Computed values

1. vanadium nitride (P-6m2, no. 187), Cu diffusion via vacancies, N-site species + V_N pair, chemical-potential range cut off by elemental precipitation or spontaneous vacancies, stability against other compounds not imposed: optB86b-vdW on r2SCAN geometries (remark: the same calculation in r2SCAN missed its lab check; an upper bound; diffusion in real samples may be far faster) activation energy of diffusion with equilibrium vacancies (V-rich) 3.34 eV, activation energy of diffusion with equilibrium vacancies (N-rich) 6.07 eV